Calculated properties

Calculations on Tl(0001) on MgWO4(−111) (wolframite structure) with r2SCAN+rVV10 (remark: this method failed a lab check: a work of adhesion's change between two substrates) yield an ideal work of separation of 0.40 J/m2, an interfacial work of adhesion (bounded above by 2γ of the metal) of 0.40 J/m2 and a contact angle of 99 °.

Calculations on the scandium/c-BN(001) metal-semiconductor junction with r2SCAN with HSE06 band edges (remark: this method failed its lab check) yield an n-type SBH of 3.05 eV and a p-type SBH of 2.73 eV.

Calculations on the TiPt3/boron arsenide (110) metal-semiconductor junction with r2SCAN with HSE06 band edges (remark: this method failed its lab check) yield an n-type SBH of 1.45 eV and a p-type SBH of 0.31 eV.

With r2SCAN+rVV10 with HSE06 band edges, we obtain for neodymium nitride (100) on a lithium arsenide (0001) substrate (remark: 4f levels left out) a barrier height for holes going from the film to the substrate of -0.37 eV and a barrier height for electrons going from the substrate to the film of -0.95 eV.

Calculations on F-43m InAs(110) on I-42d AgInSe2(110) with r2SCAN+rVV10 with HSE06 band edges (remark: not checked against measurements) yield a barrier height for holes going from the film to the substrate of 0.48 eV and a barrier height for electrons going from the substrate to the film of -0.12 eV.

Calculations on CuBS2(101) grown on indium niobate (010) with r2SCAN+rVV10 yield an ideal work of separation of 0.90 J/m2, a minimum atom–atom distance between film and substrate of 1.93 angstrom and an interfacial dipole of 0.28 eV.

Calculations on diplatinum silicide (100) grown on LSO(11-1) with r2SCAN+rVV10 yield a minimum atom–atom distance between film and substrate of 1.69 angstrom and an interfacial dipole of 1.38 eV.

With r2SCAN+rVV10, we obtain for Ir(001) on LiCl(110) (rock salt structure) (remark: this method failed a lab check: a work of adhesion's change between two substrates) an ideal work of separation of 0.80 J/m2, an interfacial work of adhesion (bounded above by 2γ of the metal) of 0.80 J/m2 and a contact angle of 141 °.